Simulation summary

With r2SCAN+rVV10, we obtain for La₃SeS₃ [R-3, No. 148] a bulk modulus of 70 GPa.